Computed values

Within r²SCAN, an O atom (bonded to 2 Ga and 1 Zn; 2.69 Å from the defect) at interstitial H (charge +1; as a hydroxyl; nearest metals Ga at 2.4 Å, Ga at 2.5 Å, Ga at 2.5 Å, Ga at 2.6 Å and Zn at 2.8 Å) in InGaZnO₄ (amorphous, low density, 5.24 g/cm³) (remark: such values missed their lab check; a learned potential made the glass) is found to have a quadrupole coupling C_Q of ¹⁷O of 5.42 MHz and a field-gradient asymmetry η of 0.70.